Simulation summary

PbCdI4 (R-3m), Al substituting for Pb, 1 in 4; r2SCAN+rVV10 (remark: doubtful); total spin magnetic moment of the cell 1 Bohr magnetons; max. atomic spin moment m_s 0.408 Bohr magnetons
Au1 Ga1 Li2 (No. 216), (1 1 0) surface, 8.7 Å film; WC; density of states within about 0.2 eV of the Fermi energy 0.271 states/eV per atom
HfSn4S10 (C2/m), sheet, 1 layer; r2SCAN+rVV10 (remark: doubtful: the k-mesh, or the interpolation on it, may be too coarse); harmonic mean of the directional hole effective masses 0.386 m_0
Ge2 Hf1 O8 Si1 (No. 3), neutral Ge vacancy (site 1 of 2), 24-atom cell, from the pure elements; DFT (PBE) (remark: doubtful); formation enthalpy 9.99 eV
Hf1 N1 Zr1 (No. 31), (1 0 0) surface, 8.2 Å film; DFT (r2SCAN) (remark: doubtful: it includes the strain energy of another functional's geometry); specific surface energy 2.44 J/m²
fcc nickel, (0 0 1) surface, 10.4 Å film; EAM (force field); specific surface energy 1.88 J/m² [measured: Ni (Fm-3m): mean surface energy = 2.28 J/m² (solid-vapor surface)]
InGaBi2 (P-4m2), (001) surface, 9.6 Å film; WC (remark: doubtful: it includes the strain energy of another functional's geometry); specific surface energy 0.33 J/m²
delta-gallium(II) selenide, 2D sheet, 1 layer; PBE+D4; electron affinity 3.91 eV [measured: GaSe (phase not stated): electron affinity = 3.35 eV]